DFT results

We ran PET-OMAD-S+D3(BJ) (machine-learned potential) on triclinic Re₂STe₃ (P1̄) and found that its compression modulus is 70 GPa.
We ran PBEsol on MgTiTa (P4/nmm) and found that its compression modulus is 82 GPa.
We ran MEAM (force field) on Mn6Fe6CoNi2 (Cm) and found that its compression modulus is 163 GPa.
When monoclinic LaGaTeS (Pm) is calculated with r2SCAN, the compression modulus is 44 GPa.
When monoclinic Cs₂BaI₄ (C2/m) is calculated with PBEsol, the compression modulus is 10 GPa.
When Ca2LaInSe4 (P2/m) is calculated with MACE-MPA-0+D3(BJ) (machine-learned potential), the compression modulus is 40 GPa.
When triclinic NaCaNi₄In₄ (P1̄) is calculated with PET-OMat-S (machine-learned potential), the compression modulus is 58 GPa.
We ran PET-OMAD-S (machine-learned potential) on monoclinic La₈Ag₂Al (C2/m) and found that its compression modulus is 38 GPa.